DFT results

When BeHg₅Te₆ (beryllium mercury telluride) in Cm, No. 8 is calculated with r²SCAN, the volume is 32.9 Å³ per atom. When gallium on the aluminum site (Ga_Al) in Al1 As1 Cd1 Se1 in R3m, No. 160 (1 out of 7) is calculated with LAK, the theoretical widest gap near the Fermi level is 1.913 eV and the theoretical gap between filled and empty levels is 1.913 eV. When a sheet of TaTi₂Sn₂Se₁₀ (tantalum titanium tin selenide) in C2/m, No. 12 (1 ML) is calculated with HSE06+D3(BJ) (remark: doubtful: the cells may differ in a second way, such as a distortion that only some of them made, so their differences needn't come from the stated change), the density of states within about 0.2 eV of the Fermi level is 0.246 states/eV per atom. When VPt6Pd in P4/mmm is calculated with r²SCAN, the volume is 14.9 Å³ per atom. When Al2 As3 Ga5 P4 in R3m, No. 160 is calculated with r2SCAN+D3(BJ)-ATM, the theoretical widest gap near the Fermi level is 1.611 eV and the theoretical gap between filled and empty levels is 1.611 eV. When the (11-20) surface of SrPtSb in P-6m2 (11.3 Å film) is calculated with PBEsol, the work function is 3.85 eV. When niobium on the platinum site (Nb_Pt) in PtTe (platinum telluride) in R3̄m, No. 166 (1 out of 14) is calculated with r2SCAN+rVV10, the substitution energy is 0.22 eV. When the (110) surface of TiNbMoZn in P4mm (9.2 Å film) is calculated with BEEF-vdW, the work function is 4.67 eV. We ran r²SCAN on Ag6BiAsO8 in R3 and found that its density is 7.672 g/cm³, its mean distance to the nearest neighbour is 2.020 Å, its lattice constant a is 8.225 Å, its lattice constant c is 11.74 Å and its mean distance from Bi to its 4 nearest neighbours is 2.237 Å. When the (101̄0) Se5 Te1 Zn6 surface in P31m, No. 157 (18.1-Å-thick slab) is calculated with PBEsol+D3 (remark: doubtful: it includes the strain energy of another functional's geometry), the surface energy is 0.59 J/m². We ran PBEsol on the (010) facet of Y₆Zn₅Al intermetallic in Cmmm, No. 65 (7.5-Å-thick slab) and found that its work function is 3.63 eV. We ran LAK on Pt₃TiNi₂Al₉ intermetallic in R3, No. 146 (remark: doubtful: it includes the strain energy of another functional's geometry) and found that its energy of mixing from PtNiAl3 and PtTiAl3 in the P3m1 structure is 68.70 meV/atom. We ran PBEsol on a (110) film of TaNbVW intermetallic (about 11 Å thick, with hafnium in place of the outermost niobium) and found that its mean distance to the nearest neighbour is 2.686 Å, its height between the outermost atoms is 9.200 Å and its distance from a replaced site to the nearest atom of the rest of the film is 2.829 Å. We ran PBEsol on the (0001) surface of BeO in P63/m (8.3 Å film) and found that its electron affinity is 1.57 eV. When BeO (P63mc) is measured, the electron affinity is 1.5 eV. When manganese on the indium site (Mn_In) in chalcopyrite CuInTe₂ (dopant: Mn, 10%) is calculated with PBEsol+DMFT, the largest lasting moment of a d shell in the paramagnet is 4.769 μB and the largest instantaneous moment of a d shell is 4.795 μB. We ran r²SCAN on cadmium on the aluminum site (Cd_Al) in Pt₅AlSi (platinum aluminum silicide) in P4/mmm, No. 123 (1 out of 4) and found that its lattice constant a is 3.912 Å, its lattice constant c is 6.986 Å, its mean distance from the doped site to its 12 nearest neighbours is 2.843 Å and its change in volume per atom is 1.404 %. When Ti3RuPd4 in P4/mmm is calculated with r²SCAN, the volume is 15.0 Å³ per atom. We ran PBEsol on the (100) facet of RhCo₂Ni intermetallic in I4/mmm, No. 139 (3.6-Å-thick slab) and found that its surface energy is 2.64 J/m². We ran r2SCAN+D3(BJ) on ZnBr₂ (zinc bromide) in P4₂/nmc, No. 137 and found that its lattice constant a is 3.844 Å and its lattice constant c is 11.50 Å. When ZnBr2 (P42/nmc) is measured, a = 3.87, c = 11.4 Å (HgI2 type (C13), tetragonal). We ran rev-vdW-DF2 on the (101̄0) facet of Sc₃IrRh₂Sn₃ intermetallic in P6̄2m, No. 189 (19.2-Å-thick slab) (remark: doubtful: it includes the strain energy of another functional's geometry) and found that its surface energy is 1.53 J/m². We ran PET-OMAD-S (machine-learned potential) on Au₂In intermetallic in Cmc2₁, No. 36 (remark: without LO-TO splitting) and found that its top optical phonon is 152 cm⁻¹. We ran r²SCAN on Ta substituting for Ti in TiRh3In2 in P4/mmm (1 in 4) and found that its substitution energy is 0.92 eV. When the (101̄0) Si1 Sn1 surface in P3̄m1, No. 164 (film thickness: 3.7 Å, termination: H) is calculated with LDA, the ionization potential is 4.97 eV. We ran PBEsol on CaYPt2 in P4/mmm and found that its bulk modulus is 91 GPa.